## Al9Nb2Ta [Immm, #71], neutral H_i, vs. pure elements, 36 atoms/cell
vdW-DF-cx results
remark: doubtful: it includes the strain energy of another functional's geometry
formation energy: 0.5 eV

## Mg3O8Zn5 [Cm, #8], neutral Mg_Zn (site 2 of 4), vs. pure elements, 32 atoms/cell
MACE-MPA-0+D3(BJ) (machine-learned potential) results
formation energy: -2.5 eV

## Mg3O4Zn [P-6m2, #187], neutral Zn_i, vs. pure elements, 32 atoms/cell
GGA-PBE results
formation energy: 5.2 eV

## Ge2S4Se4SiSn [Pm, #6], neutral V_S (next to 1 Ge and 2 Si), vs. pure elements, 24 atoms/cell
PET-OMAD-S (machine-learned potential) results
remark: doubtful: it includes the strain energy of another functional's geometry
formation energy: 1.1 eV

## spinel GeMg2O4, neutral V_Mg, vs. pure elements, 28 atoms/cell
GGA-PBEsol results
formation energy: 8.8 eV

## Al2As3Ga [P3m1, #156], neutral Ga_i, vs. pure elements, 24 atoms/cell
DFT-LDA results
remark: doubtful
formation energy: 2.7 eV

## Ru2TaTi [P4/mmm, #123], neutral V_Ta, vs. pure elements, 32 atoms/cell
r²SCAN results
formation energy: 0.9 eV

## GaIn2N3 [Pm, #6], neutral V_N (site 4 of 6), vs. pure elements, 24 atoms/cell
GGA-PBEsol results
formation energy: 2.0 eV

## BaGaPtZn [R3m, #160], neutral V_Ba, vs. pure elements, 32 atoms/cell
r²SCAN results
remark: doubtful: it includes the strain energy of another functional's geometry
formation energy: 2.1 eV

## Nb2P3Ta [P-6m2, #187], neutral V_P (next to 6 Nb), vs. pure elements, 24 atoms/cell
vdW-DF-cx results
remark: doubtful: it includes the strain energy of another functional's geometry
formation energy: 4.5 eV

## Ga6N5P [P3m1, #156], neutral V_N (site 1 of 5), vs. pure elements, 36 atoms/cell
r²SCAN results
formation energy: 4.2 eV

## cubic GaSb, neutral V_Ga, supercell size: 32 atoms, chemical potential limit: Ga-rich
GGA-PBE results
remark: doubtful
formation energy: 1.6 eV

## InLa2Ni2 [P4/mbm, #127], neutral Ni_In, vs. pure elements, 30 atoms/cell
MACE-MPA-0 (machine-learned potential) results
formation energy: 1.2 eV

## HgTe2Zn [P-4m2, #115], neutral V_Te, vs. pure elements, 32 atoms/cell
GGA-PBE results
remark: doubtful
formation energy: 1.6 eV

## infinite-layer CaCuO2, neutral Ca_Cu, vs. pure elements, 32 atoms/cell
PET-OMAD-S (machine-learned potential) results
formation energy: -2.9 eV

## CoNiB [Fmmm], neutral Ni vacancy, under -2.4% of biaxial strain in the (100) plane ({001} on the underlying tetragonal axes), 24-atom cell, from the pure elements
MACE-MPA-0 (machine-learned potential) results
formation energy: 1.2 eV

## NaLiY2Se4 [C2/m], neutral Y interstitial, 32-atom cell, from the pure elements
GGA-PBE results
remark: doubtful: it includes the strain energy of another functional's geometry
formation energy: -0.1 eV

## CdNaSb [Pnma, #62], neutral V_Na, vs. pure elements, 24 atoms/cell
optB88-vdW results
remark: doubtful: it includes the strain energy of another functional's geometry
formation energy: 1.4 eV

## Mg14AgSb [P-6m2], neutral Mg vacancy (next to 2 Ag and 10 Mg), 32-atom cell, from the pure elements
r²SCAN results
remark: doubtful
formation energy: 0.7 eV

## AlIn2N3 [P3m1, #156], neutral F_i, vs. pure elements, 36 atoms/cell
SevenNet-l3i5+D3(BJ) (machine-learned potential) results
formation energy: -2.2 eV

## NbTi3O8 [Cmmm], neutral Ti vacancy (site 2 of 2), 24-atom cell, from the pure elements
SevenNet-0 (machine-learned potential) results
formation energy: 8.8 eV

## hexagonal Ta5Si3 [P63/mcm], neutral Ta vacancy (8-fold site), 32-atom cell, Ta-rich
GGA-PBE results
remark: doubtful: it includes the strain energy of another functional's geometry
formation energy: 1.4 eV

## PdTe2 [Pa-3], neutral Te interstitial, 24-atom cell, Te-rich
GGA-PBE results
remark: doubtful
formation energy: 3.4 eV

## Pb4Se5Sn [C2/m, #12], neutral V_Pb (site 2 of 2), vs. pure elements, 30 atoms/cell
SevenNet-0 (machine-learned potential) results
formation energy: 1.1 eV

## COZr2 [R-3m, #166], neutral V_Zr, vs. pure elements, 28 atoms/cell
GGA-PBE results
remark: doubtful: it includes the strain energy of another functional's geometry
formation energy: 2.9 eV

## K2NiF4 [I4/mmm], neutral Ni vacancy, 28-atom cell, from the pure elements
GGA-PBE results
remark: doubtful
formation energy: 2.5 eV

## Ge2Si5 [Cm], neutral Ge vacancy (site 3 of 4), 42-atom cell, Ge-rich
RPBE results
remark: doubtful: it includes the strain energy of another functional's geometry
formation energy: 3.0 eV

## InS6Sb3 [Cm, #8], neutral S_Sb (site 2 of 3), vs. pure elements, 30 atoms/cell
DFT-LDA results
remark: doubtful: it includes the strain energy of another functional's geometry
formation energy: 1.5 eV

## Al4CuRu [P4/mmm, #123], neutral V_Cu, vs. pure elements, 24 atoms/cell
GGA-PBEsol results
formation energy: 1.2 eV

## N2WZr [P3, #143], neutral V_W (site 3 of 3), vs. pure elements, 36 atoms/cell
MACE-MPA-0 (machine-learned potential) results
formation energy: 1.6 eV

## Hg2SSe [P3m1], neutral Se-on-S antisite, 36-atom cell, from the pure elements
GGA-PBE results
formation energy: -0.2 eV

## zinc-blende SeZn [F-43m, #216], neutral Zn_Se, supercell size: 32 atoms, chemical potential limit: Zn-rich
SevenNet-0+D3(BJ) (machine-learned potential) results
formation energy: 1.9 eV